compound	symmetry	functional	result
SrCaCuO3	Imm2, #44	r²SCAN+U	Sr-site V_zz -0.64 ×10²¹ V/m²; electric field gradient asymmetry η at the strontium nucleus 0.38; Sr NQCC (absolute value) 4.71 MHz; highest zero-field quadrupole resonance frequency of the Sr nuclei 0.775 MHz; Ca-site V_zz 1.13 ×10²¹ V/m²; electric field gradient asymmetry η at the calcium nucleus 0.34
HfZrGe	I4/mmm, #139	r2SCAN	Hf-site V_zz -22.0 ×10²¹ V/m²; electric field gradient asymmetry η at the hafnium nucleus 0.66; Hf NQCC (absolute value) 1797 MHz; highest zero-field quadrupole resonance frequency of the Hf nuclei 367 MHz; Zr-site V_zz -6.32 ×10²¹ V/m²; electric field gradient asymmetry η at the zirconium nucleus 0.00
CH4O2N2	P212121, #19	r²SCAN+rVV10	C-site V_zz 2.99 ×10²¹ V/m²; electric field gradient asymmetry η at the carbon nucleus 0.29
Rb3K3PbBr8	R-3m, #166	r²SCAN+rVV10	Rb-site V_zz -1.87 ×10²¹ V/m²; electric field gradient asymmetry η at the rubidium nucleus 0.62; Rb NQCC (absolute value) 6.03 MHz; highest zero-field quadrupole resonance frequency of the Rb nuclei 3.20 MHz; K-site V_zz 0.59 ×10²¹ V/m²; electric field gradient asymmetry η at the potassium nucleus 0.47
BaMnMoO6	P312, #149	r²SCAN+U	O-site V_zz 4.09 ×10²¹ V/m²; electric field gradient asymmetry η at the oxygen nucleus 0.64; O NQCC (absolute value) 2.53 MHz; highest zero-field quadrupole resonance frequency of the O nuclei 0.712 MHz
NaNbB4	P6/mmm, #191	r2SCAN	Na-site V_zz -1.15 ×10²¹ V/m²; electric field gradient asymmetry η at the sodium nucleus 0.00; Na NQCC (absolute value) 2.89 MHz; highest zero-field quadrupole resonance frequency of the Na nuclei 1.45 MHz; Nb-site V_zz 4.68 ×10²¹ V/m²; electric field gradient asymmetry η at the niobium nucleus 0.00
Y2PdAgGa4	Amm2, #38	r2SCAN	Pd-site V_zz -3.54 ×10²¹ V/m²; electric field gradient asymmetry η at the palladium nucleus 0.62; Pd NQCC (absolute value) 56.4 MHz; highest zero-field quadrupole resonance frequency of the Pd nuclei 15.9 MHz; Ag-site V_zz 1.98 ×10²¹ V/m²; electric field gradient asymmetry η at the silver nucleus 0.02
LaNi4Al	P-6m2	r2SCAN	La-site V_zz 7.56 ×10²¹ V/m²; electric field gradient asymmetry η at the lanthanum nucleus 0.00; La NQCC (absolute value) 37.7 MHz; highest zero-field quadrupole resonance frequency of the La nuclei 8.07 MHz; Al-site V_zz -3.11 ×10²¹ V/m²; electric field gradient asymmetry η at the aluminum nucleus 0.00
Ca2LaNi2Pt7	R-3m, #166	r2SCAN	Ca-site V_zz 0.16 ×10²¹ V/m²; electric field gradient asymmetry η at the calcium nucleus 0.00; Ca NQCC (absolute value) 0.160 MHz; highest zero-field quadrupole resonance frequency of the Ca nuclei 0.034 MHz; La-site V_zz 8.60 ×10²¹ V/m²; electric field gradient asymmetry η at the lanthanum nucleus 0.00
Li3Mg5PbSb3	R3m	r²SCAN+rVV10	Pb-site V_zz 3.75 ×10²¹ V/m²; electric field gradient asymmetry η at the lead nucleus 0.00
Sc2Ni3Si	R-3m, #166	r2SCAN	Sc-site V_zz -0.21 ×10²¹ V/m²; electric field gradient asymmetry η at the scandium nucleus 0.00; Sc NQCC (absolute value) 1.14 MHz; highest zero-field quadrupole resonance frequency of the Sc nuclei 0.245 MHz; Ni-site V_zz -1.26 ×10²¹ V/m²; electric field gradient asymmetry η at the nickel nucleus 0.69
Y2VRu5Si2	P4/mbm	r2SCAN	Si-site V_zz 0.60 ×10²¹ V/m²; electric field gradient asymmetry η at the silicon nucleus 0.27
NbMnGa2	P4/mmm	r2SCAN	Nb-site V_zz 4.15 ×10²¹ V/m²; electric field gradient asymmetry η at the niobium nucleus 0.00; Nb NQCC (absolute value) 32.1 MHz; highest zero-field quadrupole resonance frequency of the Nb nuclei 5.35 MHz; Mn-site V_zz 5.33 ×10²¹ V/m²; electric field gradient asymmetry η at the manganese nucleus 0.00
WFe4Ge	Imma, #74	r2SCAN	W-site V_zz 5.66 ×10²¹ V/m²; electric field gradient asymmetry η at the tungsten nucleus 0.27; Ge-site V_zz -3.27 ×10²¹ V/m²; electric field gradient asymmetry η at the germanium nucleus 0.02; Ge NQCC (absolute value) 15.5 MHz; highest zero-field quadrupole resonance frequency of the Ge nuclei 2.59 MHz
Li2NiSn(PO4)2	P21/m	r²SCAN+U	Ni-site V_zz -2.49 ×10²¹ V/m²; electric field gradient asymmetry η at the nickel nucleus 0.18; Ni NQCC (absolute value) 9.77 MHz; highest zero-field quadrupole resonance frequency of the Ni nuclei 4.91 MHz; Sn-site V_zz 3.91 ×10²¹ V/m²; electric field gradient asymmetry η at the tin nucleus 0.74
LaIr	Cmcm, #63	r2SCAN	La-site V_zz 4.87 ×10²¹ V/m²; electric field gradient asymmetry η at the lanthanum nucleus 0.61; La NQCC (absolute value) 24.3 MHz; highest zero-field quadrupole resonance frequency of the La nuclei 5.00 MHz